Computed values

With transition-state theory on rev-vdW-DF2//r²SCAN+rVV10, we obtain for the ligand transfer F* + HCOOH → HCOO* + HF, which hands HCOO to a top Hf atom (originally bonded to 6 F) on amorphous-phase HfF<sub>4</sub> (in-plane supercell area: 1.39 nm2) (remark: r2SCAN+rVV10 missed its lab check on barriers; a lower path may exist; one site of one small amorphous model) a log10(rate/s⁻¹) per free site, from the gas at 1 Torr and 350 °C of -2.8, a base-10 logarithm of the forward rate constant in s⁻¹ at 150 °C, with the adsorbed state as the initial state of -7.3, a base-10 logarithm of the forward rate constant in s⁻¹ at 250 °C, with the adsorbed state as the initial state of -3.4 and a base-10 logarithm of the forward rate constant in s⁻¹ at 350 °C, with the adsorbed state as the initial state of -0.8.
Calculations on the etch step (*Ge)(*GeH)2GeH + N2O(g) → (*GeH)2GeH-O-*Ge + N2(g) (N2O inserting O into the Ge-Ge back bond) on (110)-oriented germanium in which every top surface atom carries one H atom (lateral cell size: 1.36 nm²) with transition-state theory on r²SCAN+rVV10 (remark: this method missed its lab check on barriers) yield a log10(r/s⁻¹) for barrier crossing per vacant site from the gas at 1 Torr and 25 °C of -32.5, a log10(r/s⁻¹) for barrier crossing per vacant site from the gas at 1 Torr and 250 °C of -17.0, a log10(r/s⁻¹) for barrier crossing per vacant site from the gas at 1 Torr and 600 °C of -8.6 and a log10 of the forward rate constant (s⁻¹) at 25 °C, starting from the adsorbed reactant of -25.2.
With transition-state theory on r²SCAN+rVV10, we obtain for the etch step CF4(g) → CF3 (on 3 Ta) + F (on 3 Ta) (CF4 breaking its C-F bond) on adsorbate-free θ-phase TaN(0001) ending in Ta (in-plane supercell area: 0.89 nm2) (remark: not checked against measurements; a structure isn't fully relaxed; its electronic state is in doubt; the surface is metastable, as it has a lower form) a log10(rate/s⁻¹) per free site, from the gas at 1 Torr and 25 °C of -9.3, a log10(rate/s⁻¹) per free site, from the gas at 1 Torr and 250 °C of -3.9, a log10(rate/s⁻¹) per free site, from the gas at 1 Torr and 600 °C of -0.8, a base-10 logarithm of the forward rate constant in s⁻¹ at 25 °C, with the adsorbed state as the initial state of -2.3 and a base-10 logarithm of the forward rate constant in s⁻¹ at 250 °C, with the adsorbed state as the initial state of 4.1.
With transition-state theory on rev-vdW-DF2//r²SCAN+rVV10, we obtain for the ligand transfer F* + HCOOH → HCOO* + HF, which hands HCOO to a top Sc atom (originally bonded to 5 F) on ScF<sub>3</sub>(100) (5-fold-coordinated site) (in-plane supercell area: 1.62 nm2) (remark: r2SCAN+rVV10 missed its lab check on barriers; a lower path may exist) a log10(rate/s⁻¹) per free site, from the gas at 1 Torr and 350 °C of -1.3, a base-10 logarithm of the forward rate constant in s⁻¹ at 150 °C, with the adsorbed state as the initial state of -7.5, a base-10 logarithm of the forward rate constant in s⁻¹ at 250 °C, with the adsorbed state as the initial state of -3.7 and a base-10 logarithm of the forward rate constant in s⁻¹ at 350 °C, with the adsorbed state as the initial state of -1.1.
With transition-state theory on rev-vdW-DF2//r²SCAN+rVV10, we obtain for the reaction O-TiCl3* + H2O → O-TiCl2(OH)* + HCl (co-reactant's ligand exchange; following O-H* + TiCl4 → O-TiCl3* + HCl; the grafted Ti is bonded to one O and two OH of the surface) on hydroxylated α-Al2O3(0001), with 15.3 bridging OH per nm² (1.37 nm² cell) (remark: r2SCAN+rVV10 missed its lab check on barriers; the products lie above the transition state) a log10(r/s⁻¹) per free site from the gas at 1 Torr and 100 °C of -0.1, a log10(r/s⁻¹) per free site from the gas at 1 Torr and 200 °C of 0.3, a log10(r/s⁻¹) per free site from the gas at 1 Torr and 300 °C of 0.6, a log10(r/s⁻¹) per free site from the gas at 1 Torr and 400 °C of 0.8, a log_10 k(100 °C) for barrier crossing by the adsorbed reactant (k in s⁻¹) of 0.9 and a log_10 k(200 °C) for barrier crossing by the adsorbed reactant (k in s⁻¹) of 3.2.
With transition-state theory on rev-vdW-DF2//r²SCAN+rVV10, we obtain for the reaction O-Sn(NMe2)3* + H2S → O-Sn(NMe2)2(SH)* + HNMe2 (co-reactant's ligand exchange; following O-H* + Sn(NMe2)4 → O-Sn(NMe2)3* + HNMe2; the grafted Sn is bonded to one O of the surface) on α-cristobalite SiO<sub>2</sub>(101) surface with 4.9 single silanol groups/nm² (computational cell spanning 1.63 nm^2) (remark: r2SCAN+rVV10 missed its lab check on barriers) a log10(r/s⁻¹) per free site from the gas at 1 Torr and 100 °C of 3.8, a log10(r/s⁻¹) per free site from the gas at 1 Torr and 200 °C of 3.3, a log10(r/s⁻¹) per free site from the gas at 1 Torr and 300 °C of 3.0, a log10(r/s⁻¹) per free site from the gas at 1 Torr and 400 °C of 2.7, a log10 of k in s⁻¹ for the step from an intermediate over the barrier at 100 °C of 10.0 and a log10 of k in s⁻¹ for the step from an intermediate over the barrier at 200 °C of 10.6.
Calculations on the etch step CHF3(g) → CHF2 (on 1 P) + F (on 1 Ga) (CHF3 breaking its C-F bond) on bare (110) facet of GaP (in-plane supercell area: 1.25 nm2) with transition-state theory on RPBE//r²SCAN+rVV10 (remark: not checked against measurements) yield a log10(rate/s⁻¹) per free site, from the gas at 1 Torr and 25 °C of -27.0, a log10(rate/s⁻¹) per free site, from the gas at 1 Torr and 250 °C of -14.7 and a log10(rate/s⁻¹) per free site, from the gas at 1 Torr and 600 °C of -8.0.
With transition-state theory on rev-vdW-DF2//r²SCAN+rVV10, we obtain for the etch step CF4(g) → CF2 (on 1 W) + 2 F (each on 1 W) (CF4 breaking its C-F bond) on bare W(110) (1.13 nm² cell) (remark: not checked against measurements) a log10(rate/s⁻¹) per free site, from the gas at 1 Torr and 25 °C of -12.9, a log10(rate/s⁻¹) per free site, from the gas at 1 Torr and 250 °C of -5.7, a log10(rate/s⁻¹) per free site, from the gas at 1 Torr and 600 °C of -1.6 and a base-10 logarithm of the forward rate constant in s⁻¹ at 25 °C, with the adsorbed state as the initial state of -4.8.
Calculations on the ligand transfer F* + AlCl(CH3)2 → Cl* + AlF(CH3)2, which hands Cl to a top Si atom (originally bonded to 3 N and 1 F) on Si<sub>3</sub>N<sub>4</sub>(0001) (beta phase) with surface concentrations of 6.0 × 10¹⁴ F/cm² and 6.0 × 10¹⁴ NH/cm² (in-plane supercell area: 1.50 nm2) with transition-state theory on HSE06-D3(BJ)//r²SCAN+rVV10 (remark: r2SCAN+rVV10 missed its lab check on barriers; a higher saddle may lie on the way) yield a log10(rate/s⁻¹) per free site, from the gas at 1 Torr and 150 °C of -8.7, a log10(rate/s⁻¹) per free site, from the gas at 1 Torr and 250 °C of -7.1, a log10(rate/s⁻¹) per free site, from the gas at 1 Torr and 350 °C of -6.0, a base-10 logarithm of the forward rate constant in s⁻¹ at 150 °C, with the adsorbed state as the initial state of -7.0, a base-10 logarithm of the forward rate constant in s⁻¹ at 250 °C, with the adsorbed state as the initial state of -3.4 and a base-10 logarithm of the forward rate constant in s⁻¹ at 350 °C, with the adsorbed state as the initial state of -0.9.
With transition-state theory on RPBE//r²SCAN+rVV10, we obtain for the etch step H2O2(g) → H2O (near the surface, with no covalent bond to it) + O (on a further Ge and its neighbour Ge), with the surface's Ge-Ge and Ge-Ge parted (the first reaction of H2O2 near the Ge-Ge back bond of (*Ge)(*Si)(*SiH)GeH) on Si0.5Ge0.5(100)-(2×1), with one H on each dimer atom (near the site: one Ge that starts bonded to Si at 2.38, Ge at 2.44, Ge at 2.44 and Ge at 2.46 Å, 1.22 nm² cell) (remark: r2SCAN+rVV10 missed its lab check on barriers; another bond may react more easily; one random arrangement of the alloy) a log10(r/s⁻¹) for barrier crossing per vacant site from the gas at 1 Torr and 25 °C of -10.6, a log10(r/s⁻¹) for barrier crossing per vacant site from the gas at 1 Torr and 250 °C of -4.7 and a log10(r/s⁻¹) for barrier crossing per vacant site from the gas at 1 Torr and 600 °C of -1.3.
With transition-state theory on rev-vdW-DF2//r²SCAN+rVV10, we obtain for the reaction O-SnMe(NMe2)2* + H2O → O-SnMe(NMe2)(OH)* + HNMe2 (co-reactant's ligand exchange; following O-H* + SnMe(NMe2)3 → O-SnMe(NMe2)2* + HNMe2; the grafted Sn is bonded to one O and one OH of the surface) on hydroxyl-terminated β-Ga<sub>2</sub>O<sub>3</sub>(010), 5.8 terminal OH and 5.8 bridging OH per nm² (1.37 nm² simulation cell) (remark: r2SCAN+rVV10 missed its lab check on barriers; a higher saddle may lie on the way; the barrier may be largely the molecule's release from another site) a log10(rate/s⁻¹) per free site from the gas at 1 Torr, 100 °C of 1.3, a log10(rate/s⁻¹) per free site from the gas at 1 Torr, 200 °C of 1.3, a log10(rate/s⁻¹) per free site from the gas at 1 Torr, 300 °C of 1.4, a log10(rate/s⁻¹) per free site from the gas at 1 Torr, 400 °C of 1.4, a base-10 logarithm of the rate constant (s⁻¹) at 100 °C, with the adsorbed state as the initial state of 4.3 and a base-10 logarithm of the rate constant (s⁻¹) at 200 °C, with the adsorbed state as the initial state of 6.0.
With transition-state theory on rev-vdW-DF2//r²SCAN+rVV10, we obtain for the reaction Zn(CH3)2(g) → ZnCH3* + CH3* (dissociative adsorption; ZnCH3 goes to the As atom and CH3 to the Ga atom) at two bonded surface atoms (bare Ga and bare As) on (111)A-oriented GaAs with a clean 2×2 surface (1.66 nm² simulation cell) (remark: r2SCAN+rVV10 missed its lab check on barriers; a lower path may exist) a log10(rate/s⁻¹) per free site from the gas at 1 Torr, 400 °C of 1.2, a log10(rate/s⁻¹) per free site from the gas at 1 Torr, 550 °C of 1.3, a log10(rate/s⁻¹) per free site from the gas at 1 Torr, 700 °C of 1.4, a base-10 logarithm of the rate constant (s⁻¹) at 400 °C, with the adsorbed state as the initial state of 10.0, a base-10 logarithm of the rate constant (s⁻¹) at 550 °C, with the adsorbed state as the initial state of 10.4 and a base-10 logarithm of the rate constant (s⁻¹) at 700 °C, with the adsorbed state as the initial state of 10.7.